DFT results

compound, symmetry, functional, result
La3NiAg, C2/m, r2SCAN, field gradient Vzz (Ni) 9.17 ×10²¹ V/m²; field gradient's asymmetry (Ni) 0.90; quadrupole coupling size (Ni) 35.9 MHz; highest NQR line (Ni) 20.3 MHz; field gradient Vzz (Ag) -5.16 ×10²¹ V/m²; field gradient's asymmetry (Ag) 0.86
IrLi4O5, "P-1, No. 2", r2SCAN, cohesive energy with spin-orbit coupling 4.39 eV/atom
F7Rb2W, "C2/c, No. 15", r2SCAN+U shifted to the HSE06 gap, refractive index at 589 nm (at 13° from a) 1.55; refractive index at 589 nm (along b) 1.56; refractive index at 589 nm (at 31° from c) 1.57
K3TlNp2S6, C2/m, r2SCAN+rVV10, hole mass (along c) 1.1 m_e; hole mass (along b) 1.9 m_e; hole mass (normal to the bc plane) 36 m_e
Rb2CuAgH4, Fddd, r2SCAN, "electrons per atom (filled shells, Rb 4p) 6.0; band centre from the valence band top (filled shells, Rb 4p) -11.94 eV; electrons per atom (filled shells, Cu 3d) 9.8; band centre from the valence band top (filled shells, Cu 3d) -1.89 eV; electrons per atom (filled shells, Ag 4d) 9.8; band centre from the valence band top (filled shells, Ag 4d) -4.20 eV"
Ag2LaSc, "P4/mmm, No. 123", r2SCAN, permittivity at 633 nm (ε1) -3.8; permittivity at 633 nm (ε2) 12
Ba4CaMg, "P4/mmm, No. 123", r2SCAN, plasma frequency 1.69 eV; rms Fermi velocity 2.53 ×10⁵ m/s; resistivity times mean free path 45.8 ×10⁻¹⁶ Ω m²; lowest plasma frequency 1.07 eV; highest plasma frequency 1.92 eV; resistivity times mean free path along best axis 36.2 ×10⁻¹⁶ Ω m²
AlPt5, "Cmmm, No. 65", r2SCAN, elastic constant (C44) 96.6 GPa; elastic constant (C55) 103 GPa; elastic constant (C66) 98.7 GPa
Ca2MgAl2, Immm, r2SCAN, volume 26.7 Å³/atom
alpha-samarium(III) molybdate, -, r2SCAN, elastic constant (C11) 103 GPa; elastic constant (C12) 45.7 GPa; elastic constant (C13) 95.2 GPa; elastic constant (C22) 116 GPa; elastic constant (C23) 45.0 GPa; elastic constant (C33) 96.2 GPa
Cl4F2Rb2Th, "C2/m, No. 12", r2SCAN+rVV10, mean Bader charge (Rb) 0.89 e; mean Bader charge (Th) 2.75 e; mean Bader charge (Cl) -0.75 e; mean Bader charge (F) -0.76 e
AlAsBr6, "C2/m, No. 12", r2SCAN + SOC, r2SCAN gap with the coupling 2.74 eV
CoGa3Ni, "P2/m, No. 10", r2SCAN, net magnetic moment 0.04 μB/atom
PtRh5V2, "Amm2, No. 38", r2SCAN, absorption of a small sphere in water (400 to 700 nm) 5.5 μm²/μm³; absorption of a small sphere in water (700 to 1350 nm) 2.0 μm²/μm³
Al12GaZn6, "R-3, No. 148", r2SCAN, elastic constant (C15) 0.8 GPa
C10H10N6, "P-1, No. 2", r2SCAN+rVV10, electron mass (at 19° from [1−11]) 5.9 m_e; electron mass (at 13° from the normal to the bc plane) 9.2 m_e; electron mass (at 14° from [011]) 9.6 m_e
Sr2Ir3O9, I23, r2SCAN, field gradient Vzz (Sr) 11.6 ×10²¹ V/m²; field gradient's asymmetry (Sr) 0.00; quadrupole coupling size (Sr) 85.3 MHz; highest NQR line (Sr) 14.2 MHz
HfMn3Pd12, "P4/mmm, No. 123", r2SCAN, nearest neighbours (Mn–Pd) 2.75 Å; nearest neighbours (Pd–Pd) 2.75 Å; nearest neighbours (Hf–Pd) 2.78 Å
Br5Cs2ISn, "I4mm, No. 107", r2SCAN+rVV10, nearest neighbours (Sn–Br) 2.62 Å; nearest neighbours (Sn–I) 2.83 Å; nearest neighbours (Cs–Br) 3.86 Å
NaORb, "P4/nmm, No. 129", r2SCAN, mean Bader basin volume (Rb) 24.6 Å³; mean Bader basin volume (Na) 8.2 Å³; mean Bader basin volume (O) 20.5 Å³
Fe2O11V3Zn, "P-1, No. 2", r2SCAN+U, formation energy -2.10 eV/atom
BaCuO3Y, "Cmcm, No. 63", HSE06, theoretical band gap 4.28 eV
NpO8S2, "C2/m, No. 12", r2SCAN+U, "electrons per atom (filled shells, Np 6d) 1.3; band centre from the valence band top (filled shells, Np 6d) -4.51 eV; electrons per atom (filled shells, Np 5f) 3.7; band centre from the valence band top (filled shells, Np 5f) -0.89 eV; electrons per atom (filled shells, S 3p) 1.2; band centre from the valence band top (filled shells, S 3p) -6.29 eV"
MgY4Zn3, "Pmmm, No. 47", r2SCAN, colour CIELAB (L*) 76; colour CIELAB (a*) 1; colour CIELAB (b*) 0.00; colour CIELAB (C*) 1
KNiPdBr6, C2, HSE06, theoretical least direct gap 1.43 eV
Hf2Pd2Zr, "P4/mbm, No. 127", r2SCAN, formation energy -0.51 eV/atom
MoO4Sc, "Pbcn, No. 60", r2SCAN+U shifted to the HSE06 gap, refractive index at long wavelengths 2.52; electronic permittivity 6.37; refractive index at 589 nm 2.58; birefringence at long wavelengths 0.121; birefringence at 589 nm 0.020; onset of direct absorption at 1 per μm 1.61 eV
CoY5Zn4, "P4/mmm, No. 123", r2SCAN, elastic constant (C11) 106 GPa; elastic constant (C12) 46.0 GPa; elastic constant (C13) 49.3 GPa; elastic constant (C33) 102 GPa; elastic constant (C44) 48.3 GPa; elastic constant (C66) 47.3 GPa
BaCu5In, I-4m2, r2SCAN, mean Bader charge (Ba) 1.11 e; mean Bader charge (Cu) -0.25 e; mean Bader charge (In) 0.16 e
Co6NiPt5, "Immm, No. 71", r2SCAN, plasma frequency 5.57 eV; rms Fermi velocity 4.93 ×10⁵ m/s; resistivity times mean free path 10.2 ×10⁻¹⁶ Ω m²; lowest plasma frequency 5.45 eV; highest plasma frequency 5.75 eV; resistivity times mean free path along best axis 9.43 ×10⁻¹⁶ Ω m²
AsGeLa4S2, "P2/m, No. 10", r2SCAN+rVV10, volume 27.8 Å³/atom
BiC2Zr3, "P6_3/mmc, No. 194", r2SCAN, mean Bader basin volume (Zr) 13.4 Å³; mean Bader basin volume (C) 15.3 Å³; mean Bader basin volume (Bi) 30.3 Å³